At the HSE06 level, AcSiBO5 (P3121) shows a computed bandgap of 6.96 eV. According to HSE06, Rb10Se4S (No. 87) has a computed bandgap of 2.77 eV. At the r²SCAN+rVV10 level, GaPBr (No. 166) shows a computed bandgap of 1.01 eV. At the HSE06 level, RbZn2MnCl8 (No. 2) shows a computed bandgap of 1.18 eV. According to r²SCAN, Mg2Pt3Au3 (Pmmm) has a computed bandgap of 0.00 eV. According to r²SCAN, ScAl2CON (No. 166) has a computed bandgap of 0.43 eV. According to HSE06, Sr3TcH7 (No. 194) has a computed bandgap of 1.97 eV. According to HSE06, Ce4O4Br3Cl (No. 38) has a computed bandgap of 3.23 eV. At the r²SCAN level, Tl2NpO2F4 (No. 12) shows a computed bandgap of 1.65 eV. At the HSE06 level, LuAgO2 (No. 194) shows a computed bandgap of 3.54 eV. According to HSE06, Na3CeCl7 (Cm) has a computed bandgap of 2.19 eV. According to HSE06, C24H20Br2N2O4 (No. 2) has a computed bandgap of 4.97 eV. According to HSE06, C10H8AgN2O10V4 (No. 2) has a computed bandgap of 0.00 eV. At the r²SCAN level, Li6Zn3(BO3)4 (No. 2) shows a computed bandgap of 4.30 eV. According to r²SCAN, TiNb2Mo5 (I4/mmm) has a computed bandgap of 0.00 eV. According to HSE06, kamchatkite (KCu3O(SO4)2Cl) (No. 62) has a computed bandgap of 3.62 eV.